DFT results

RPBE//r2SCAN+rVV10 gives hydroxylated monoclinic HfO$_2$($\bar{1}$11) with 2.3 terminal and 2.3 bridging OH per nm², after adsorption of 1.5 HF per nm² (surface unit cell of 1.31 nm²) a surface-modification-induced change in vacuum level relative to the electrostatic potential at the slab center of -0.27 eV. HSE06//r2SCAN+rVV10 gives initially bare amorphous InGaZnO4, after replacing 1.7 O per nm² by S (1.16 nm² cell) (remark: one patch of a glass that a learned potential made) a surface-modification-induced change in vacuum level relative to the electrostatic potential at the slab center of 0.10 eV. RPBE//r2SCAN+rVV10 predicts that the hydroxylated bixbyite In$_2$O$_3$(111) surface bearing 3.4 bridging OH/nm², after 1.1 OH/nm² were substituted by Cl (surface unit cell of 1.78 nm²) has a surface-modification-induced change in vacuum level relative to the electrostatic potential at the slab center of 0.69 eV. rev-vdW-DF2//r2SCAN+rVV10 predicts that (0001)-oriented α-phase Al$_2$O$_3$ (initially adsorbate-free) with 2 Cl substituted per O removed, at 7.3 O removed per nm² (surface unit cell of 1.37 nm²) (remark: a rebuilt layer, which a real surface needn't reach) has a surface-modification-induced change in vacuum level relative to the electrostatic potential at the slab center of 3.54 eV. RPBE//r2SCAN+rVV10 gives Si(110), with one H on each top Si atom, after replacing 7.2 H per nm² by F (1.25 nm² cell) (remark: r2SCAN+rVV10 missed its lab check on level shifts) a surface-modification-induced change in vacuum level relative to the electrostatic potential at the slab center of 1.20 eV. rev-vdW-DF2//r2SCAN+rVV10 predicts that initially bare α-quartz SiO2(0001), closed by siloxane bridges, after adsorbing 2.8 HBr per nm² (1.44 nm² cell) (remark: a rebuilt layer, which a real surface needn't reach) has a surface-modification-induced change in vacuum level relative to the electrostatic potential at the slab center of -0.21 eV. RPBE//r2SCAN+rVV10 gives initially bare rutile TiO2(110), after replacing 3.5 O per nm² by 2 F each (1.15 nm² cell) (remark: sensitive to the slab's thickness) a surface-modification-induced change in vacuum level relative to the electrostatic potential at the slab center of 1.18 eV. HSE06//r2SCAN+rVV10 predicts that a rearranged form of bare β-Ga2O3(010), after replacing 0.7 O per nm² by S (1.37 nm² cell) has a surface-modification-induced change in vacuum level relative to the electrostatic potential at the slab center of 0.06 eV. r2SCAN+rVV10 predicts that AlN(10-10), with one NH2 on each top Al and one H on each top N, after adsorbing 8.6 HF per nm² (surface unit cell of 0.93 nm²) (remark: a rebuilt layer, which a real surface needn't reach) has a surface-modification-induced change in vacuum level relative to the electrostatic potential at the slab center of -0.21 eV. rev-vdW-DF2//r2SCAN+rVV10 gives β-Si$_3$N$_4$(0001) (6.0 NH$_2$/nm², 6.0 NH/nm²) after Br substitution of 0.7 NH$_2$/nm² (surface unit cell of 1.50 nm²) a surface-modification-induced change in vacuum level relative to the electrostatic potential at the slab center of 0.32 eV.